| compound | symmetry | system | method | cell length a [Å] | unit-cell parameter c [Å] | mean dopant–neighbour distance over the 6 closest atoms [Å] | relative change in volume per atom [%] |
|---|---|---|---|---|---|---|---|
| δ′-NbN | P63/mmc | Ga substituting for Nb, 1 in 24 | DFT-r2SCAN | 2.969 | 5.585 | 2.272 | 0.005 |